First-principles data

compound & symmetry & method & result \\
\hline
C15 PrMg₂ & - & r2SCAN meta-GGA & states at the Fermi level per eV per atom of its element (Pr 5d) 1.88 \\
Ba-Mg-Ag-Zn compound BaMgAg₂Zn & Imm2 & r2SCAN meta-GGA & states at the Fermi level per eV per atom of its element (Ba 5d) 0.74; states at the Fermi level per eV per atom of its element (Ag 4d) 0.028; states at the Fermi level per eV per atom of its element (Zn 3d) 0.005 \\
Sc-Pt-Zn compound ScPtZn₄ & P6/mmm & r2SCAN meta-GGA & states at the Fermi level per eV per atom of its element (Sc 3d) 1.17; states at the Fermi level per eV per atom of its element (Pt 5d) 0.22; states at the Fermi level per eV per atom of its element (Zn 3d) 0.012 \\
Ni-Cu-Au compound NiCuAu & C2/m & r2SCAN meta-GGA & states at the Fermi level per eV per atom of its element (Ni 3d) 0.82; states at the Fermi level per eV per atom of its element (Cu 3d) 0.11; states at the Fermi level per eV per atom of its element (Au 5d) 0.10 \\